First-principles data

DFT-PBE run on cubic Gd2CuSi (Fm-3m, cubic) finished: cell volume per atom = 22 A^3/atom
DFT-r2SCAN run on rhombohedral AgScSe2 (R-3m, rhombohedral) finished: crystallographic density D_x = 5.63 g/cm^3, decomposition energy (negative if stable) = 14 meV atom⁻¹, cohesive energy E_c = 4.25 eV/atom [experiment: AgScSe2 (orthorhombic, AgErSe2 type, P212121): density 5.33 g/cm³ (X-ray density)]
DFT-r2SCAN run on rhombohedral NaNi2Te3 (R-3m, rhombohedral) finished: crystallographic density D_x = 5.70 g/cm^3, decomposition energy (negative if stable) = 93 meV atom⁻¹, cohesive energy E_c = 3.22 eV/atom, DOS at E_F = 0.08 per eV per atom
DFT-HSE06 run on trigonal RaCaMo2O8 (P-3m1, trigonal) finished: net spin moment = 0.0 μB per atom
r2SCAN+rVV10 run on monoclinic gallium tantalate (GaTaO4) (Pc, monoclinic) finished: net spin moment = 0.0 μB per atom
r2SCAN+rVV10 run on monoclinic Ba2GdCl7 (P21/c, monoclinic) finished: crystallographic density D_x = 4.07 g/cm^3, decomposition energy (negative if stable) = -3 meV atom⁻¹, cohesive energy E_c = 4.70 eV/atom
r2SCAN+rVV10 run on tetragonal Rb2CuMnCl6 (I4/mmm, tetragonal) finished: net spin moment = 0.4 μB per atom
DFT-r2SCAN run on tetragonal Sr2ZrGeO6 (I4/m, tetragonal) finished: crystallographic density D_x = 5.82 g/cm^3, decomposition energy (negative if stable) = 3 meV atom⁻¹, cohesive energy E_c = 6.07 eV/atom